{"compound": "Ti2NbIr9", "space_group": "P-3m1", "method": "DFT-r2SCAN", "theoretical VBM–CBM gap [eV]": 0.00}